Simulation summary

BaVSe3 (Cmc21) by r2SCAN+rVV10 -> V quadrupolar coupling constant C$_Q$ (absolute value) 6.86 MHz, highest ν$_{NQR}$(V) 1.43 MHz
Te$_7$O$_6$F$_{30}$ (P-1) by r2SCAN+rVV10 -> calculated band gap 3.56 eV
K$_2$TlBr$_3$ (Immm) by r2SCAN+rVV10 -> m*$_h$,b 0.33 m_e, hole effective mass along [100] 12 m_e
TlAgPuBr$_6$ (P-31c) by HSE06 hybrid DFT -> calculated band gap 1.03 eV
Hf2RhPd (C2/m) by r2SCAN meta-GGA -> avg. Im ε$_{inter}$ for λ from 800 to 2500 nm 36
La$_2$AlP$_3$ (C2/c) by r2SCAN + SOC -> r2SCAN band gap with spin-orbit coupling 0.86 eV
CeRu2Si2 (I4/mmm) by r2SCAN meta-GGA -> avg. Im ε$_{inter}$ for λ from 800 to 2500 nm 31
Rh$_2$Pt$_6$Zn (P4$_2$/mnm) by r2SCAN meta-GGA -> density of states at the Fermi energy including spin-orbit interaction 1.01 per eV per atom, atomisation energy per atom including spin-orbit effects 4.91 eV per atom